{"compound": "Ag4BrCl3", "space_group": "Pm-3m, #221", "method": "GFN1-xTB (tight binding)", "alloy formation enthalpy from the Fm-3m parent compounds AgCl and AgBr [meV atom⁻¹]": -0.199}
{"compound": "theta-alumina", "experiment": "Al2O3 (hR10, R-3c): band gap 8.7 eV (ceramic, >99% purity)", "method": "PBE+D3(BJ)", "calculated direct band gap [eV]": 4.947}